[r2SCAN] NaVP₂S₆ [P2/c]: net magnetic moment μ = 0.0 μ_B/atom
[r2SCAN] Y₂MgH₃ [P4/nmm]: ρ_calc = 3.69 g/cc, energy relative to competing phases = 9 meV per atom, cohesive energy Ec = 3.44 eV/atom, density of states at the Fermi level = 0.24 per eV per atom
[r2SCAN] Mg₃Ir₃Ga₂ [R3m]: formation energy = -0.4 eV/atom
[r²SCAN0] potassium magnesium chloride (KMgCl₃) [Pm3̄m]: calculated energy gap = 7.2 eV
[PBE] Eu₂CuS₃ [Cmcm]: average volume per atom = 22 Å3/atom
[r2SCAN] Ta₂ReIr [Fm3̄m]: ρ_calc = 19.02 g/cc, energy relative to competing phases = 190 meV per atom, cohesive energy Ec = 8.03 eV/atom, density of states at the Fermi level = 0.91 per eV per atom
[PBE] Nb₅Ga₄ [P6₃/mcm]: formation energy = -0.3 eV/atom
[HSE06] Tl₂PtBr₄ [P4/mmm]: calculated energy gap = 2.1 eV